a free-standing (011) film of 8 cation layers cut from polar orthorhombic (Pca21) HfO2 (polar axis c, with 3 × (O replaced by 2 F) on each face per 37 Å² cell) was studied in LDA on r2SCAN+rVV10 geometries (remark: not checked against measurements; includes the effect of the field from its faces' net charge; the bare film is only metastable), where its substitution energy per O replaced with 2 F, relative to the clean slab, with HF as reactant and H2O as by-product (negative if exothermic) equals -2.134 eV.
a free-standing (001) film of 4 cation layers cut from polar orthorhombic (Pca21) Hf0.5Zr0.5O2 (polar axis c, Hf and Zr in alternate planes, with 2 H2O taken up on each face per 26 Å² cell) was studied in r2SCAN on r2SCAN+rVV10 geometries (remark: the same calculation in r2SCAN+rVV10 missed its lab check; includes the effect of the field from its faces' net charge; it may have no barrier to the lower form; rough, as the bare film leaves this phase; only metastable), where its ΔE per adsorbed H2O with respect to the clean film (negative when adsorption is favored) equals -1.258 eV.
Within r2SCAN on r2SCAN+rVV10 geometries, a substrate-free ZrO2 film with a thickness of 4 cation layers, cut parallel to the (010) plane of the polar Pca21 crystal (polarization along c, fluorine substituted for oxygen 2:1 on both surfaces, 2 O replaced per surface per 27 Å² cell) (remark: not checked against measurements; the bare film is only metastable; it may have no barrier to the lower form; only metastable) is found to have a substitution energy per O replaced with 2 F, relative to the clean slab, with HF as reactant and H2O as by-product (negative if exothermic) of -2.485 eV.